crystal, space group, functional, computed bandgap [eV]
AuSi, "Immm, #71", HSEsol, 0.00
ordered PdNi2Zn0.5Cd2.5, "I4/mmm, #139", LDA (VWN), 0.00